Computed values

compound & case & functional & remark & internuclear distance of the chlorine-hafnium bond [angstrom] & distance from adsorbate Cl to the bonded surface Al atom [angstrom] & length of the hydrogen bond accepted from oxygen, measured between H and the acceptor [angstrom] & height h above the top non-H atom of the adsorbate-free slab [angstrom] \\
\hline
α-Al2O3 with a hydroxylated (1-102) facet carrying terminal OH at 4.1 nm⁻² and bridged OH at 4.1 nm⁻² & Cl atom (bonded to Hf, and to Al of the surface; accepting an H bond from O; one of 2 alike) of intact adsorbed HfCl4, 0.82 nm⁻² coverage & r²SCAN+rVV10 & a bond of the surface opens & 2.61 & 2.29 & 2.41 & 0.5 \\